DFT results

In1 Na3 (space group Fm$\bar{3}$m, No. 225) | PET-OMat-S (machine-learned potential) | bulk elastic modulus 13 GPa
rock-salt ZnTe (space group Fm-3m) | DFT (PBEsol) | bulk elastic modulus 65 GPa [lab value: ZnTe (cubic ZnS type, F-43m): bulk modulus 51 GPa (mean cation polyhedral modulus, equals crystal's by symmetry)]
Cr1 Ni2 S4 (space group Fd$\bar{3}$m, No. 227) | SevenNet-l3i5 (machine-learned potential) | bulk elastic modulus 82 GPa
Ta2WN3 (space group P-62m) | DFT (PBEsol) | bulk elastic modulus 343 GPa
Bi1 Ga4 Sb3 (space group I4mm, No. 107) | DFT (PBE) | bulk elastic modulus 27 GPa
Al1 Ga4 P5 (space group I$\bar{4}$m2, No. 119) | MACE-MPA-0+D3(BJ) (machine-learned potential) | bulk elastic modulus 87 GPa
cubic barium metaplumbate (space group Pm$\bar{3}$m, No. 221) | MACE-MPA-0 (machine-learned potential) | bulk elastic modulus 97 GPa
Ga3 In1 P2 Sb2 (space group Cm, No. 8) | SevenNet-0 (machine-learned potential) | bulk elastic modulus 48 GPa
Cd1 Cr12 Ge2 Hg1 (space group Fm$\bar{3}$, No. 202) | PET-OMat-S (machine-learned potential) | bulk elastic modulus 190 GPa
Nb1 O4 V1 (space group Imm2, No. 44) | MACE-MPA-0 (machine-learned potential) | bulk elastic modulus 117 GPa
Co1 Cu5 Pt1 (space group Cm, No. 8) | PET-OMat-S (machine-learned potential) | bulk elastic modulus 160 GPa
SnSi (space group F-43m) | r2SCAN meta-GGA | bulk elastic modulus 64 GPa
Ge3 N8 Sn3 (space group P$\bar{6}$, No. 174) | DFT (PBE) | bulk elastic modulus 101 GPa
Mo4 W3 (space group C2/m, No. 12) | PET-MAD-S 1.6 (machine-learned potential) | bulk elastic modulus 209 GPa
C1 N1 Nb1 Ta1 (space group P3m1, No. 156) | MACE-MPA-0 (machine-learned potential) | bulk elastic modulus 288 GPa
3C-silver | r2SCAN meta-GGA | bulk elastic modulus 104 GPa [lab value: bulk modulus 105 GPa]